{"formula": "HfTi2NbSi4", "sg": "Pmmm", "xc": "r2SCAN+SOC", "average DOS within approximately ±0.2 eV of the Fermi level [states/eV per atom]": 0.540}
{"formula": "Hf2Ti5IrSi8", "sg": "Pm", "case": "ε_biax = +3.6% in the (010) plane", "xc": "r2SCAN meta-GGA", "average volume per atom [Å^3/atom]": 16}
{"formula": "Sr3Nb2S7", "sg": "C2/m", "case": "P = 1 GPa", "xc": "DFT (PBEsol)", "average DOS within approximately ±0.4 eV of the Fermi level [states/eV per atom]": 0.269}
{"formula": "TaSiGe2", "sg": "P3m1", "xc": "DFT (PBE)", "average DOS within approximately ±0.2 eV of the Fermi level [states/eV per atom]": 0.765}
{"formula": "rock salt SnS", "case": "ε_biax = +2% in the (001) plane", "xc": "DFT (PBEsol)", "remark": "without LO-TO splitting", "ω_max(Γ) [1/cm]": 60}
{"formula": "B1 MgS", "xc": "HSE06@PBE", "calculated band gap [eV]": 3.9}
{"formula": "Fe4Co3Pt", "sg": "P4/mmm", "case": "lattice fixed to that of Fe4Co3Ni", "xc": "DFT (PBEsol)", "average DOS within approximately ±0.2 eV of the Fermi level [states/eV per atom]": 0.978, "spin polarisation near the Fermi level [%]": -69.77, "highest spin moment of any atom [μ_B]": 2.790}
{"formula": "ScAlO3", "sg": "Cm", "xc": "r2SCAN meta-GGA", "mean distance between the Sc site and its first-shell neighbors [Å]": 2.079}
{"formula": "InGaAlSb3", "sg": "P3m1", "case": "ε_biax = -3.6% in the (0001) plane", "xc": "RPBE", "calculated minimum direct band gap [eV]": 0.187}
{"formula": "Ge5Si", "sg": "Imm2", "case": "ε_biax = -0.75% in the (001) plane", "xc": "DFT (PBEsol)", "remark": "doubtful: the gap is so narrow that the bands may be inverted", "average electron effective mass [m₀]": 0.12}
{"formula": "AuSe2NbO7", "sg": "Cmcm", "xc": "r2SCAN+D3(BJ)", "average volume per atom [Å^3/atom]": 14}
{"formula": "SnSiO4", "sg": "P2_1", "xc": "PET-MAD-S 1.6 (machine-learned potential)", "average volume per atom [Å^3/atom]": 18}
{"formula": "ZrHf2TiSi4", "sg": "Pmm2", "xc": "PET-OMAD-S (machine-learned potential)", "average volume per atom [Å^3/atom]": 17}
{"formula": "TlPbCl2Br", "sg": "Pmma", "case": "P = 3 GPa", "xc": "HSE06@PBE", "calculated minimum direct band gap [eV]": 2.322}
{"formula": "VWSi4", "sg": "C2/m", "xc": "WC", "average DOS within approximately ±0.2 eV of the Fermi level [states/eV per atom]": 0.334}
{"formula": "3C-AlN", "case": "ε_[111] = +1.6%, uniaxial", "xc": "DFT (PBEsol)", "a [Å]": 4.394, "mass density [g/cm3]": 3.209, "average nearest-neighbor distance [Å]": 1.899, "min. N–1NN distance [Å]": 1.899, "d_max from N to its first coordination shell [Å]": 1.914, "mean lateral strain ε_lat [%]": -0.234, "experiment": "unstrained AlN (hexagonal, P63mc): density 3.26 g/cm³ (theoretical); unstrained AlN (zincblende, F-43m): a = 4.38 Å"}
{"formula": "YGe2InTe5", "sg": "P3m1", "xc": "DFT-LDA", "enthalpy of formation [eV atom⁻¹]": -0.5}
{"formula": "Mg4TeSe3", "sg": "P-43m", "xc": "MACE-MPA-0 (machine-learned potential)", "polycrystalline longitudinal elastic wave velocity v_l [km s⁻¹]": 4.544, "isotropic aggregate V_S [km s⁻¹]": 2.282, "θ_D^el [K]": 248.8}
{"formula": "NaTiSSe", "sg": "Pmm2", "case": "ε_biax = +2% in the (001) plane", "xc": "HSE06 hybrid DFT", "net spin moment [μ_B/atom]": 0.2}
{"formula": "NbTiCN", "sg": "R3m", "xc": "DFT (PBEsol)", "mass density [g/cm3]": 6.775, "average nearest-neighbor distance [Å]": 2.146, "a [Å]": 3.060, "unit-cell edge length c [Å]": 15.12, "⟨d⟩ from the Nb site to its 6 NNs [Å]": 2.198}
{"formula": "Li6S2HCl", "sg": "C2", "xc": "DFT (PBEsol)", "enthalpy of formation [eV atom⁻¹]": -1.1}
{"formula": "AlWCO", "sg": "P3m1", "xc": "DFT (PBEsol)", "lowest optical phonon frequency at Γ (imaginary shown as negative) [1/cm]": 112.6}
{"formula": "ZrGe3O8", "sg": "P2/m", "xc": "DFT-LDA", "calculated minimum direct band gap [eV]": 1.474}
{"formula": "MgZnIr4O8", "sg": "F-43m", "xc": "DFT (PBEsol)", "remark": "doubtful", "average volume per atom [Å^3/atom]": 11}
{"formula": "CuAu-ordered Ga2AsSb", "xc": "PBE+D3(BJ)", "average volume per atom [Å^3/atom]": 26}
{"formula": "Ba2FeSn2O7", "sg": "P-42_1m", "xc": "PBE+U", "a [Å]": 8.842, "unit-cell edge length c [Å]": 5.847}
{"formula": "Sr3SiS", "sg": "P3m1", "case": "P = 2 GPa", "xc": "DFT (PBEsol)", "a [Å]": 4.747, "unit-cell edge length c [Å]": 7.659, "mass density [g/cm3]": 3.588, "average nearest-neighbor distance [Å]": 3.000, "min. S–1NN distance [Å]": 3.029, "d_max from S to its first coordination shell [Å]": 3.052}
{"formula": "In3PAs2", "sg": "Pmm2", "case": "ε_biax = -1% in the (001) plane", "xc": "MACE-MPA-0 (machine-learned potential)", "remark": "without LO-TO splitting", "ω_max(Γ) [1/cm]": 313}
{"formula": "Si2CGe", "sg": "Pm", "xc": "DFT (PBE)", "average volume per atom [Å^3/atom]": 15}
{"formula": "LiV2O4", "sg": "P2_1/m", "case": "ε_[001] = -1.5%, uniaxial", "xc": "DFT (PBE)", "average DOS within approximately ±0.4 eV of the Fermi level [states/eV per atom]": 0.512, "spin polarisation near the Fermi level [%]": 91.50, "highest spin moment of any atom [μ_B]": 1.121}
{"formula": "CoAg", "sg": "P63/mmc", "case": "spins ferromagnetic", "xc": "DFT (PBEsol)", "enthalpy of formation [eV atom⁻¹]": 0.5}
{"formula": "MnRuPtPd", "sg": "Pmmm", "case": "lattice fixed to that of MnFePtPd", "xc": "DFT-LDA", "net spin moment [μ_B/atom]": 0.7}